DFT results

BaCa₄Mg (P4/mmm) was studied in LDA, where its N(E) within ~0.4 eV of EF equals 1.292 states/eV per atom. Within r2SCAN, Ga₂STe₂ (Imm2) (pressurized to 2 GPa) is found to have a lowest optical-branch frequency at the BZ center (negative for an imaginary mode) of 64.52 cm^-1, a mean high-frequency relative permittivity of 8.186 and a directionally averaged long-wavelength refractive index of 2.861. Within HSE12s, Ga₄AlN₄Sb (R3m) is found to have a volume per atom of 14.1 A^3/atom. CdWN₂ (P6₃/mmc) (with the lattice vectors of ZnWN₂) was studied in PBEsol, where its calculated energy gap equals 0.34 eV. Within WC, CdIn₂GeO₆ (R3) (remark: doubtful: it includes the strain energy of another functional's geometry) is found to have an enthalpy of formation of -1.54 eV per atom. Cd3Sn (Pm-3m) was studied in PBEsol, where its D_calc equals 8.342 g/cm^3, its mean distance to the closest neighbouring atom equals 3.178 Å, its a-axis length equals 4.494 Å and its average distance from the Cd site to its 12 nearest neighbors equals 3.178 Å. Pb₄Hg₂Se₂TeS₃ (C2) was studied in r2SCAN, where its average electron effective mass equals 0.38 m₀. Within TPSS, half-Heusler TiPtGe (F-43m) (+3% biaxial strain in the (110) plane) is found to have a calculated energy gap of 0.63 eV. Within vdW-DF2, Rb2WO2F4 (C2/m) is found to have a calculated energy gap of 2.15 eV. LiSc₂NbO₆ (R3) was studied in optB86b-vdW (remark: doubtful), where its hole effective mass mh* harmonically averaged over directions equals 3.421 m₀. Within MACE-MPA-0 (machine-learned potential), RhCoP (F4̄3m) is found to have a lowest optical-branch frequency at the BZ center (negative for an imaginary mode) of 250.6 cm^-1. Ca₆AgAuIn₄ (I4/mmm) was studied in PBEsol, where its enthalpy of formation equals -0.51 eV per atom.